Q: What does DFT (r2SCAN) give for La4CoSb in P2_1/m?
A: The Sb 5s orbital occupancy per atom is 1.5, the centroid of the occupied Sb 5s PDOS (EF = 0) is -9.34 eV, the Sb 5p orbital occupancy per atom is 3.7 and the centroid of the occupied Sb 5p PDOS (EF = 0) is -2.64 eV.

Q: What does DFT (r2SCAN) give for tetragonal molybdenum monoboride?
A: The electronic DOS at the Fermi energy is 0.31 per eV per atom.